Computed values

According to PET-OMAD-S (machine-learned potential), Bi substituting for Ta in Ba2TaSnO6 (space group P4/mmm) (1 in 4) has an energy of substitution of 3.74 eV.
According to DFT (PBE), a neutral Ge vacancy in Ge$_{3}$Si$_{3}$N$_{8}$ (space group R3, No. 146) (28-atom supercell, elemental reference states) (remark: doubtful: it includes the strain energy of another functional's geometry) has a ΔE$_{f}$ of 7.29 eV.